Q: What does r2SCAN+rVV10//rev-vdW-DF2 give for NH3* → NH2* + H* on ethylbenzene-precovered Mo(110) (1.7 molecules/nm²) (1.75 nm² cell, PhEt: ethylbenzene) (remark: the same calculation in rev-vdW-DF2 missed its lab check on clean surfaces' barriers; the search may have missed a lower arrangement of the layer)?
A: The activation energy from the adsorbed reactant is 0.70 eV and the transition-state energy relative to the separately adsorbed products is 1.77 eV.